Computed values

compound & system & theory & remark & ionisation energy (from the bulk band edge, polarization's positive face) [eV] & ionisation energy (from the bulk band edge, polarization's negative face) [eV] \\
\hline
substrate-free ZrO2 film with a thickness of 6 cation layers, cut parallel to the (101) plane of the polar Pca21 crystal & P ∥ c, OH⁻(ads) on the P+ face and H⁺(ads) on the P− face, 1 of each per 37 Å² cell & r2SCAN+rVV10 & the same calculation in HSE06 missed its lab check; sensitive to the arrangement of H; the k-mesh can miss a band edge & 6.26 & 6.27 \\